formula, space group, theory, total magnetic moment per atom [μB per atom]
orthorhombic Mn₄RbAsTe₃, "Amm2, No. 38", r2SCAN+rVV10, 0.00
cubic KTaO₃ (potassium tantalate), "Pm3̄m, No. 221", r²SCAN, 0.00
C-type gadolinium oxide, -, r²SCAN, 0.00
tetragonal Zn₂RbSb₂, "I4/mmm, No. 139", r2SCAN+rVV10, 0.00
LiSn, Pm-3m, r²SCAN, 0.00
hexagonal MnNa₆N₃, "P6₃/mcm, No. 193", r²SCAN, 0.00
V4FeZnB4, P4/m, r²SCAN, 0.27
tetragonal Li₂SCl₆, "P4₂/mnm, No. 136", r2SCAN+rVV10, 0.00
tetragonal PdOsMn₂Sb₂, "P4̄m2, No. 115", PBE, 1.05
orthorhombic NaB(OH)₄ (sodium tetrahydroxyborate), "P2₁2₁2₁, No. 19", r2SCAN+rVV10, 0.00
rhombohedral Ir₆Sc₂B₃, "R3̄m, No. 166", PBE, 0.00
orthorhombic Ag₃PO₄ (silver phosphate), "Pmn2₁, No. 31", r²SCAN, 0.00
cubic Mg₃Li₅N₄, "P4̄3m, No. 215", r²SCAN, 0.08
monoclinic MnBi₂O₃F₃, "P2₁, No. 4", r2SCAN+rVV10, 0.00
trigonal AlCu₂OsZr₂, "P3̄m1, No. 164", r²SCAN, 0.00
rhombohedral Ga₂NiLi₂, "R3̄m, No. 166", r²SCAN, 0.00